| crystal | space group | system | theory | remark | isotropic hyperfine coupling constant of ¹⁷⁷Hf [MHz] | ¹⁷⁷Hf anisotropic hyperfine parameter b (A∥ = a + 2b) [MHz] |
|---|---|---|---|---|---|---|
| monoclinic HfO2 | P21/c | Nb on Hf's site next to a vacancy of O, charge 0, spin 1/2, on the O site with 4 Hf at a mean 2.20 Å, about C1 symmetry, nucleus: Hf with 7 O at 2.04 to 2.26 Å, 3.32 Å from the atom with the most spin | HSE06 | hardly checked against measurements for such a metal; the isotropic part lacks core polarization | 7.27 | 0.28 |
| ordered Hf0.5Zr0.5O2 | Pc | N_O-Y_Hf, polar orthorhombic phase, Hf and Zr in alternate (001) planes, charge +3, spin 1/2, on the O site with 2 Hf and 1 Zr at a mean 2.11 Å, about C1 symmetry, nucleus: Hf with 7 O at 2.07 to 2.34 Å, 3.19 Å from the atom with the most spin | DD-PBE0 on HSE06 geometries | the isotropic part lacks core polarization | 22.5 | 2.83 |